Computed values

PBEsol predicts that Cu3AuPd6 in C2 has a formation energy from the elements of -0.07 eV/atom.
rev-vdW-DF2 gives La2CI2 in #164 a formation energy from the elements of -1.13 eV/atom.